DFT results

HISS gives the B_Si–C_Si center in β-Si3N4 (net spin 1 μB at charge 0 and 0 μB at charge -1, in a metastable form at charge 0) (remark: the pair isn't bound at some charges; from an extrapolated curve; such barriers missed their lab check, and real ones can be far lower) a hole capture barrier Eb (classical, CCD, initial charge state q = -1) of 0.04 eV.
RPBE on r²SCAN geometries gives the Ir_Hf defect in HfN (Fm-3m) (rich limits set by the pure elements or spontaneous vacancies, ignoring other compounds) (remark: not checked against measurements) a solution energy of Ir under Hf-rich conditions, relative to bulk Ir of 4.10 eV and a solution energy of Ir under N-rich conditions, relative to bulk Ir of 3.33 eV.
DFT (PBEsol) gives the (3-1-20) face of Co (P63/mmc) (unreconstructed, terrace ending in a close pair of planes, vicinal to (10-10), lowest-energy edge termination in PBEsol, whose least coordinated atom is Co with 7 neighbours) (remark: not checked against measurements) a surface energy per unit area of 2.94 J m⁻². Experiment gives Co (Fm-3m) a mean surface energy of 1.95 J/m² (solid at melting point).
rev-vdW-DF2 gives NH2NH adsorbed on Mo(321) precovered with 1.8 acac per nm² (1.67 nm² cell, acac: acetylacetonate) (remark: this method missed its lab check on clean surfaces; the layer has a lower arrangement that the search missed) a formation energy ΔEf with respect to gaseous NH3 and H2 of -0.19 eV.
r²SCAN+rVV10 gives a gain peak (mostly the bend of OH bonded to Hf and Si) in the infrared difference spectrum (after less before, reacting groups only, field normal to the surface, 20 cm-1 line width) of the step O-HfI3* + H2O → O-HfI2(OH)* + HI (earlier: HfI4 binds at O-H and loses I as HI) on (101)-oriented alpha-cristobalite SiO2 with 4.9 Q3 Si-OH surface sites per nm² (1.6 nm² cell) (remark: such values missed their lab check in r2SCAN+rVV10; the product may have lower forms) an ω_harm of 1172 cm^-1.
r2SCAN meta-GGA predicts that an O atom (bonded to 2 In and 2 Zn; 3.21 Å from the defect) at an O vacancy with one H 4.6 Å away (charge -1; as H on metal; the missing O was bonded to 3 In and 1 Zn; the metals nearest to the vacant site are In at 1.7 Å, In at 2.3 Å, In at 2.5 Å, In at 2.5 Å and Zn at 3.5 Å) in amorphous InZnO_x (In/Zn = 1/1) (remark: not checked against measurements; a learned potential made the glass; it may ionize in a larger cell; metals trap two of the electrons, and in HSE06 such forms are almost never as stable as charge +1; without the cell's charged background, about 0.2 eV higher per unit of positive charge; with the core hole its sign may differ) has an initial-state chemical shift of the O 1s binding energy from its mean in the defect-free film of 0.62 eV and an initial-state O 1s core-level shift (CLS) from the same atom's binding energy in the pristine structure of 0.14 eV.
LAK on r²SCAN geometries predicts that an O atom (bonded to 2 In and 2 Ga; 2.54 Å from the defect) at an O vacancy with one H 4.3 Å away (charge -1; as H on metal; the missing O was bonded to 1 In and 2 Ga; the metals nearest to the vacant site are Ga at 1.6 Å, Ga at 1.7 Å, In at 1.8 Å, Ga at 2.7 Å and Ga at 4.2 Å) in amorphous InGaO_x (In/Ga = 1/1) (remark: such values missed their lab check; a learned potential made the glass; metals trap two of the electrons, and in HSE06 such forms are almost never as stable as charge +1; the sign means little, as η is near 1) has a ¹⁷O quadrupolar coupling constant C_Q of -2.55 MHz.
PBEsol ΔSCF on r²SCAN+rVV10 geometries predicts that a surface Si atom (bonded to 3 Ge, and to C of the adsorbate; 0.4 Å below the adsorbate-free surface's top heavy atom) beside reacted GaEt3 (split into C4H10Ga (on Ge) and C2H5 (on Si)) on bare Si0.5Ge0.5(100), with buckled dimers (p(2×2)) (coverage 0.82 per nm²) (remark: its lab check passed, but had no case like this; one random arrangement of the alloy; other products may be lower) has a binding energy Eb of the silicon 2p3/2 level with respect to the vacuum level of the surface without adsorbates (calibrated to one measured line) of 104.31 eV and a ΔEB(Si 2p3/2) relative to the substrate line of 0.02 eV.
HSE06 at r²SCAN's lattice predicts that the N_O–V_Al center in theta-Al2O3 (charge +4, at a 3-fold site of O, Cs symmetry) (remark: the structure may be metastable in r2SCAN) has an average distance between the defect N and its 3 neighbouring O atoms in a supercell of 100 lattice sites sampled at a single k-point of 1.238 Å.
HSE06 hybrid DFT gives an O dangling bond (backed by one Si) with Cl in place of the O near the interface of SiO2 on Si(110) (5.8 Å into the amorphous SiO2 from interface 1) (remark: one site in one model; shallow levels aren't counted) a q for all EF within the Si band gap of 0.00 e.
r²SCAN+rVV10 gives a surface Hf atom (bonded to 4 O, and to 2 O of the adsorbate; 0.7 Å below the adsorbate-free surface's top heavy atom) beside reacted hexafluoroacetylacetone (enol) (split into C5HF6O2 (on Hf and O) and H (on O)) on clean m-HfO2(001) (coverage 0.95 per nm²) (remark: the surface is metastable, as it has a lower form; other products may be lower) a smallest bond length d(Hf–O) of 1.93 Å, a longest Hf-O bond distance of 2.22 Å, a distance from Hf to the nearest O atom of the adsorbate of 2.02 Å and a longest Hf–O bond length to the adsorbate of 2.25 Å.
r2SCAN meta-GGA gives an O atom (bonded to 3 In and 1 Ga; 2.84 Å from the defect) at an O vacancy holding two H (charge +2; as one H on metal and a hydroxyl; the missing O was bonded to 3 In and 1 Ga; nearest metals In at 2.1 Å, In at 2.2 Å, Ga at 2.4 Å, In at 2.4 Å and Ga at 3.7 Å) in amorphous In-Ga-Zn oxide (In:Ga:Zn = 3:2:1) (remark: such values missed their lab check; a learned potential made the glass) a ¹⁷O quadrupolar coupling constant C_Q of -1.56 MHz and an electric field gradient asymmetry parameter of 0.54.